According to PET-OMAD-S (machine-learned potential), orthorhombic Al4P2BiSb (Pmm2) has a bulk modulus of 62 GPa.

At the LDA level, In2Ga2AlN5 (Imm2) (+2% biaxial strain in the (001) plane) shows a mean electron mass of 0.12 m_e.